Simulation summary

| compound | symmetry | case | method | mean distance from the doped site to its 6 nearest neighbours [Å] |
|---|---|---|---|---|
| rhombohedral indium fluoride (InF3) | R-3c, no. 167 | Sn incorporated on the In sublattice, 25% Sn substitution | r2SCAN | 2.089 |